Calculated properties

At the HSE06-D3//r²SCAN+rVV10 level, atomic Cl adsorbed on α-cristobalite SiO2(101) with 2.4 OSiMe3 and 2.4 OH per nm² (surface coverage 0.61 /nm²) (remark: not checked against measurements; one of several forms of this termination; at best metastable, as a reacted form is lower in r2SCAN+rVV10) shows an adsorbate binding energy Eb (more negative = stronger binding) of -0.44 eV and an adsorption energy E_ads, with ½ E(Cl₂) as the adsorbate reference of 0.87 eV.
At the RPBE-D3//r²SCAN+rVV10 level, dicobalt hexacarbonyl tert-butylacetylene adsorbed on fluorinated monoclinic HfO2(-111), with 18.3 F per nm² (coverage 0.76 per nm², intact) (remark: not checked against measurements; the surface is metastable, as it has a lower form; a bond of the surface opens) shows an adsorbate binding energy Eb (more negative = stronger binding) of -0.49 eV.
According to rev-vdW-DF2//r²SCAN+rVV10, AlCl₃ on Si(111) whose top Si atoms each carry one H (intact molecule, surface coverage 0.87 nm^-2) (remark: not checked against measurements; counts from the monomer, though the vapour can be largely dimers) has an adsorbate binding energy Eb (more negative = stronger binding) of -0.62 eV.
At the RPBE-D3//r²SCAN+rVV10 level, C₂H₂ on fluorinated alpha-Al₂O₃(0001) with 15.3 bridge-bonded F per nm² (intact molecule, surface coverage 0.73 nm^-2) (remark: not checked against measurements) shows an adsorbate binding energy Eb (more negative = stronger binding) of -0.15 eV.
According to rev-vdW-DF2, BH₃/Mo(110), clean surface (intact molecule, surface coverage 0.89 nm^-2) (remark: the same calculation in r2SCAN+rVV10 missed its lab check; counts from the monomer, though the vapour can be largely dimers) has an adsorbate binding energy Eb (more negative = stronger binding) of -2.97 eV.